Task: estimate the DFT-PBEsol result for Pt substituting for Pd (site 1 of 2) in Fe2CoPd in P4/mmm (16.7% Pt).
Answer: unit-cell edge length a 2.716 angstrom, c-axis length 19.75 angstrom, mean distance between the dopant and its 12 nearest neighbours 2.671 angstrom and volume change per atom 0.114 %

Q: What does DFT-r2SCAN give for ZnGaAsS in R3m?
A: The unit-cell edge length a is 3.922 angstrom and the c-axis length is 19.16 angstrom.

Task: estimate the DFT-r2SCAN result for Ta5Nb3C8 in P4/mmm.
Answer: unit-cell edge length a 6.330 angstrom and c-axis length 4.456 angstrom

Q: What does DFT-r2SCAN give for As substituting for O in LiNbO2 in P63/mmc (1 in 16)?
A: The unit-cell edge length a is 2.951 angstrom, the c-axis length is 11.19 angstrom and the volume change per atom is 10.82 %.

Task: estimate the DFT-r2SCAN result for MgPd6Ga8 in R-3.
Answer: unit-cell edge length a 7.410 angstrom, c-axis length 15.47 angstrom, density 8.267 g/cm3, mean nearest-neighbour (NN) spacing 2.528 angstrom and shortest interatomic contact 2.512 angstrom

Q: What does DFT-r2SCAN give for MgCu6O8 in Fm-3m?
A: The unit-cell edge length a is 8.991 angstrom.

Q: What does DFT-r2SCAN give for an As substitutional on Fe (As_Fe) in Heusler FeCo2Ge in Fm-3m (1/8 substitution)?
A: The unit-cell edge length a is 5.725 angstrom, the mean distance between the dopant and its 8 nearest neighbours is 2.470 angstrom and the volume change per atom is 1.116 %.

Task: estimate the DFT-r2SCAN result for ZrTa2SiC4 in P3m1.
Answer: unit-cell edge length a 3.360 angstrom and c-axis length 11.16 angstrom

Task: estimate the DFT-r2SCAN result for CrPd5Te in P4/mmm (remark: not the ground state).
Answer: unit-cell edge length a 3.977 angstrom and c-axis length 7.451 angstrom

Q: What does DFT-PBEsol give for Ni4CuAg in P-1?
A: The unit-cell edge length a is 3.538 angstrom, the b is 4.425 angstrom, the c-axis length is 5.096 angstrom, the density is 9.714 g/cm3, the mean nearest-neighbour (NN) spacing is 2.463 angstrom and the average distance d_avg from Ni to the 12 nearest atoms is 2.536 angstrom.

Q: What does DFT-r2SCAN give for BaCuSi2P3 in P21/m?
A: The unit-cell edge length a is 4.557 angstrom, the b is 10.20 angstrom and the c-axis length is 6.965 angstrom.

Task: estimate the DFT-r2SCAN result for a Cu substitutional on Mg (Cu_Mg) in Mg2YPt9 in P4/mmm (1/4 substitution).
Answer: unit-cell edge length a 3.994 angstrom, c-axis length 11.85 angstrom, mean distance between the dopant and its 12 nearest neighbours 2.761 angstrom and volume change per atom -0.657 %

Q: What does DFT-r2SCAN give for a Tl substitutional on Rb (Tl_Rb) in Rb2LiInF6 in Fm-3m (1/8 substitution)?
A: The unit-cell edge length a is 8.382 angstrom, the mean distance between the dopant and its 12 nearest neighbours is 2.972 angstrom and the volume change per atom is 0.034 %.

Q: What does DFT-r2SCAN give for VMnIrNi in Pmmm (remark: doubtful)?
A: The unit-cell edge length a is 3.653 angstrom, the b is 3.672 angstrom and the c-axis length is 3.808 angstrom.

Q: What does DFT-r2SCAN give for Hf3AlN in Cmcm?
A: The unit-cell edge length a is 3.310 angstrom, the b is 11.34 angstrom, the c-axis length is 8.855 angstrom, the density is 11.52 g/cm3, the mean nearest-neighbour (NN) spacing is 2.364 angstrom and the average distance d_avg from Hf to the 2 nearest atoms is 2.247 angstrom.
As measured, Hf3AlN (phase not stated) has a density of 11.2 g/cm³ (ceramic).

Task: estimate the DFT-r2SCAN result for BaRhCu2 in R3m.
Answer: unit-cell edge length a 4.315 angstrom and c-axis length 16.20 angstrom

Q: What does DFT-r2SCAN give for Ga substituting for Tl in YbPdTl in P31m (1 in 9)?
A: The unit-cell edge length a is 7.701 angstrom, the c-axis length is 3.859 angstrom, the mean distance between the dopant and its 4 nearest neighbours is 2.652 angstrom and the volume change per atom is -1.464 %.

Task: estimate the DFT-r2SCAN result for Cd substituting for Tl in LiTlSe2 in I-42d (1 in 8).
Answer: unit-cell edge length a 5.966 angstrom, c-axis length 12.18 angstrom, mean distance between the dopant and its 4 nearest neighbours 2.648 angstrom and volume change per atom -0.767 %

Q: What does DFT-r2SCAN give for a Sn substitutional on Al (Sn_Al) (site 2 of 2) in D022 vanadium trialuminide in I4/mmm (1/27 substitution)?
A: The unit-cell edge length a is 3.765 angstrom, the c-axis length is 8.264 angstrom, the mean distance between the dopant and its 12 nearest neighbours is 2.806 angstrom and the volume change per atom is 1.408 %.

Q: What does DFT-r2SCAN give for a Mg substitutional on In (Mg_In) (4-fold site) in In2Ga2N3As in R3m (1/8 substitution)?
A: The unit-cell edge length a is 3.518 angstrom, the c-axis length is 35.35 angstrom, the mean distance between the dopant and its 4 nearest neighbours is 2.110 angstrom and the volume change per atom is -1.792 %.

Task: estimate the DFT-r2SCAN result for a Pd substitutional on Zn (Pd_Zn) in tetragonal ZnV2O4 (1/4 substitution) (remark: not the ground state).
Answer: unit-cell edge length a 5.960 angstrom, c-axis length 8.418 angstrom, mean distance between the dopant and its 4 nearest neighbours 2.138 angstrom and volume change per atom 1.770 %

Task: estimate the DFT-PBEsol result for a S substitutional on Ni (S_Ni) (site 1 of 2) in SrNi4O8 in R-3m (1/8 substitution).
Answer: unit-cell edge length a 5.651 angstrom, c-axis length 17.10 angstrom, mean distance between the dopant and its 6 nearest neighbours 1.698 angstrom and volume change per atom -2.693 %

Task: estimate the DFT-r2SCAN result for Zr substituting for Y in Y2Co3Ge in R-3m (1 in 8).
Answer: unit-cell edge length a 5.220 angstrom, c-axis length 11.67 angstrom, mean distance between the dopant and its 16 nearest neighbours 2.961 angstrom and volume change per atom -1.125 %

Task: estimate the DFT-r2SCAN result for Ba6Mg7 in R-3m.
Answer: unit-cell edge length a 6.814 angstrom and c-axis length 37.95 angstrom

Q: What does DFT-PBEsol give for Rb2RuCl4Br2 in I4/mmm?
A: The unit-cell edge length a is 7.124 angstrom, the c-axis length is 9.847 angstrom, the density is 3.812 g/cm3, the mean nearest-neighbour (NN) spacing is 2.622 angstrom and the average distance d_avg from Rb to the 12 nearest atoms is 3.539 angstrom.

Q: What does DFT-r2SCAN give for a sheet of Hf2Ti2SnS10?
A: The unit-cell edge length a is 3.571 angstrom, the b is 31.10 angstrom and the z_max − z_min of the atomic positions is 2.998 angstrom.

Task: estimate the DFT-r2SCAN result for ScCuZnAl in F-43m.
Answer: unit-cell edge length a 6.248 angstrom

Task: estimate the DFT-r2SCAN result for a Na substitutional on K (Na_K) (next to 3 Bi and 6 K) in RbK2Bi in P-6m2 (1/12 substitution).
Answer: unit-cell edge length a 6.169 angstrom, c-axis length 11.29 angstrom, mean distance between the dopant and its 9 nearest neighbours 3.728 angstrom and volume change per atom -1.671 %

Task: estimate the DFT-r2SCAN result for Sn substituting for Ga (site 5 of 5) in In2Ga5As5Sb2 in Cm (1 in 15).
Answer: unit-cell edge length a 7.302 angstrom, b 4.218 angstrom, c-axis length 24.27 angstrom, mean distance between the dopant and its 4 nearest neighbours 2.807 angstrom and volume change per atom 1.666 %

Task: estimate the DFT-r2SCAN result for SrPdP in P-6m2.
Answer: unit-cell edge length a 4.134 angstrom, c-axis length 4.468 angstrom, density 5.650 g/cm3, mean nearest-neighbour (NN) spacing 2.681 angstrom and shortest interatomic contact 2.387 angstrom

Q: What does DFT-r2SCAN give for a Sb substitutional on Pd (Sb_Pd) in palladium(II) fluoride (PdF2) in Pa-3 (1/8 substitution)?
A: The unit-cell edge length a is 5.547 angstrom, the mean distance between the dopant and its 6 nearest neighbours is 2.191 angstrom and the volume change per atom is 11.60 %.

Task: estimate the DFT-HSE06 result for a S substitutional on O (S_O) (site 1 of 2) in Mn3B2O6 in Pnnm (1/24 substitution) (remark: not the ground state).
Answer: unit-cell edge length a 4.722 angstrom, b 5.760 angstrom, c-axis length 8.758 angstrom, mean shortest interatomic distance from the doping site 1.801 angstrom and volume change per atom 3.269 %